First-principles data

With HSE06 hybrid DFT, we obtain for RbCaSb (100) [P4/nmm] (t$_{film}$ = 13.3 Å) an ionization energy of 3.82 eV.

With HSE06 hybrid DFT, we obtain for a nanosheet of CaMnCl₄ [P2/m, No. 10] (2-layer) an ionization energy of 7.97 eV.

Calculations on the (010) surface of Pb3SnS4 [P21/m] (6.2 Å film) with HSEsol yield an ionization energy of 4.84 eV.

Calculations on the (100) surface of Ba2GaAsP [Pmmn] (8.6 Å film) with WC yield an ionization energy of 3.75 eV.

With DFT (PBEsol), we obtain for the (100) surface of In5AsSb4 [Imm2] (9.1 Å film) an ionization energy of 4.64 eV.

Calculations on MgCdZnS$_3$ (10$\bar{1}$0) [P6$_3$mc] (t$_{film}$ = 6.9 Å) with DFT (PBEsol) yield an ionization energy of 4.53 eV.

Calculations on CuPt-ordered In$_2$PAs (11$\bar{2}$0) [R3m] (t$_{film}$ = 6.3 Å) with HSE06@PBE yield an ionization energy of 5.40 eV.

With HSE06 hybrid DFT, we obtain for HfGeN$_2$O (010) [Cc] (t$_{film}$ = 9.3 Å) (remark: doubtful: the cells may differ in a second way, such as a distortion that only some of them made, so their differences needn't come from the stated change) an ionization energy of 5.13 eV.

Calculations on a (010)-oriented slab of Ga$_2$PAs (film thickness ca. 14 Å, Miller–Bravais indices {11-20} in the hexagonal parent, Sb substitution at the outermost As positions) with PBEsol+D3 yield an ionization energy of 4.71 eV.

Calculations on inverse perovskite Sr$_3$GeO (001) [Pnma] (t$_{film}$ = 14.1 Å) with r2SCAN meta-GGA yield an ionization energy of 1.81 eV.

Calculations on a sheet of ZrSn4S10 with TM yield an ionization energy of 6.72 eV.

Calculations on a two-dimensional (2D) nanosheet of CuAlTe$_2$ (copper aluminium ditelluride) [Pm] (1 layer thick) with TASK yield an ionization energy of 4.65 eV.

Calculations on orthorhombic perovskite zinc metagermanate (001) (t$_{film}$ = 7.5 Å) with HSE06 hybrid DFT yield an ionization energy of 8.07 eV.

With r2SCAN+D3(BJ), we obtain for Br substituting for I in a sheet of ZrS2I2 (1 in 12) an ionization energy of 6.37 eV.

Calculations on a sheet of TaS2H [R3m] (4 layers) with SCAN (remark: doubtful) yield an ionization energy of 6.50 eV.

With r2SCAN+SOC, we obtain for the (110) surface of Cu2SnS2Se [Cmc21] (17.3 Å film) an ionization energy of 5.03 eV.

With optPBE-vdW, we obtain for Fr$_4$RbBr$_5$ (010) [Immm] (t$_{film}$ = 10.9 Å) an ionization energy of 5.69 eV.

With HSE06 hybrid DFT, we obtain for Cs$_2$SrPb$_2$Se$_4$ (100) [C2/m] (t$_{film}$ = 8.3 Å) an ionization energy of 4.77 eV.

Calculations on Rb$_2$CdSbH (010) [P2$_1$/m] (t$_{film}$ = 4.7 Å) with DFT (PBEsol) yield an ionization energy of 2.65 eV.

With r2SCAN meta-GGA, we obtain for ZnGaAsS (11$\bar{2}$0) [R3m] (t$_{film}$ = 17.6 Å) an ionization energy of 5.47 eV.

Calculations on a two-dimensional (2D) nanosheet of ScInTe$_3$ [Cmc2$_1$] (2L) with r2SCAN+rVV10 yield an ionization energy of 5.43 eV.

With HSE06 hybrid DFT, we obtain for the (10-10) surface of ScGaO3 [P63/mmc] (11.4 Å film) an ionization energy of 5.83 eV.

Calculations on the (110) surface of TiSnS4 [Imma] (10.0 Å film) with DFT-LDA yield an ionization energy of 6.23 eV.

With DFT (PBEsol), we obtain for Rb$_2$PdF$_3$Cl (110) [Amm2] (t$_{film}$ = 8.9 Å) an ionization energy of 4.72 eV.

With r2SCAN+rVV10, we obtain for the (11$\bar{2}$0) face of KHS (potassium sulfhydrate) [R3m] (t$_{film}$ = 9.8 Å) an ionization energy of 5.08 eV.

Calculations on YScIn$_2$N$_4$ (010) [P2$_1$/m] (t$_{film}$ = 8.3 Å) with r2SCAN meta-GGA yield an ionization energy of 4.00 eV.

Calculations on LiC$_2$HO$_2$ (010) [P$\bar{1}$] (t$_{film}$ = 9.4 Å) with r2SCAN+rVV10 yield an ionization energy of 6.63 eV.

Calculations on the (10$\bar{1}$0) face of RbNiBr$_3$ (rubidium nickel tribromide) [P6$_3$/mmc] (t$_{film}$ = 6.3 Å) with optPBE-vdW (remark: not the ground state) yield an ionization energy of 5.12 eV.

Calculations on the (10-11) surface of ilmenite-type MgGeO3 [R-3] (16.4 Å film) with HSE06 hybrid DFT yield an ionization energy of 7.04 eV.

Calculations on ZnInGeAs$_3$ (010) [Cm] (t$_{film}$ = 8.2 Å) with DFT-LDA yield an ionization energy of 5.09 eV.

Calculations on the (010) face of scotlandite (lead sulphite) (t$_{film}$ = 10.6 Å) with HSE06@PBE yield an ionization energy of 6.87 eV.

With HSE06 hybrid DFT, we obtain for the (010) surface of MgCdS2 [Pmmn] (13.2 Å film) an ionization energy of 5.85 eV.